Simulation summary

gaseous Si2H3, name: disilenyl radical; r²SCAN-D4//ωB97X-D3(BJ); adiabatic ionization energy: 7.69 eV
gaseous IrOCl3, name: trichlorooxoiridium; B2GP-PLYP-D3(BJ)//ωB97X-D3(BJ) (remark: not checked against measurements); adiabatic ionization energy: 10.08 eV; vertical electron affinity: 2.68 eV
gaseous TiHCl2, name: dichlorohydridotitanium; PBE0-D3(BJ)//ωB97X-D3(BJ) (remark: not checked against measurements; a ground state's spin is unsure); adiabatic ionization energy: 8.69 eV
gaseous Ru(OMe)2, name: dimethoxoruthenium; ωB97M-V//ωB97X-D3(BJ) (remark: not checked against measurements; a ground state's spin is unsure); adiabatic ionization energy: 7.70 eV
gaseous Te(NH2), name: amidotellurium; B2GP-PLYP-D3(BJ)//ωB97X-D3(BJ) (remark: not checked against measurements; a ground state's spin is unsure); adiabatic ionization energy: 8.08 eV
gaseous ZnI2, name: zinc diiodide; CCSD(T)//ωB97X-D3(BJ) (remark: not checked against measurements); adiabatic ionization energy: 9.65 eV; adiabatic electron affinity: 1.27 eV
gaseous NHF2, name: difluoroamine; CCSD(T)//ωB97X-D3(BJ) (remark: not checked against measurements); adiabatic ionization energy: 11.26 eV; adiabatic electron affinity (the anion is in loosely held pieces): 1.88 eV; anion vertical detachment energy (the anion is in loosely held pieces): 4.39 eV
gaseous BBr2, name: boron dibromide; B2GP-PLYP-D3(BJ)//ωB97X-D3(BJ); adiabatic ionization energy: 7.07 eV
gaseous NbO, name: niobium monoxide; r²SCAN-D4//ωB97X-D3(BJ); adiabatic ionization energy: 7.47 eV
gaseous C2H2N3 (SMILES C1=NC=N[N]1); ωB97M-V//ωB97X-D3(BJ) (remark: not checked against measurements; a ground state's spin is unsure); adiabatic ionization energy: 10.23 eV
gaseous WF5(NEtMe), name: (ethylmethylamido)pentafluorotungsten; PBE0-D3(BJ)//ωB97X-D3(BJ) (remark: not checked against measurements; the ion is at best metastable); adiabatic ionization energy: 8.95 eV
gaseous BMe(NMe2)2, name: bis(dimethylamino)(methyl)borane; B2GP-PLYP-D3(BJ)//ωB97X-D3(BJ) (remark: not checked against measurements); adiabatic ionization energy: 7.48 eV